{"compound": "cyclo[CCCHCHCH] adsorbed on Al-terminated γ-TiAl(110)", "method": "RPBE//rev-vdW-DF2", "remark": "the same calculation in rev-vdW-DF2 missed its lab check", "formation energy (against CH4(g) and H2(g)) [eV]": 6.89}